Q: What does HSE06 give for K2PtP2 (space group Cmcm)?
A: The lattice constant a is 6.362 Å, the lattice constant b is 13.88 Å, the lattice constant c is 6.107 Å, the density is 4.129 g/cm³ and the mean distance to the nearest neighbour is 2.663 Å.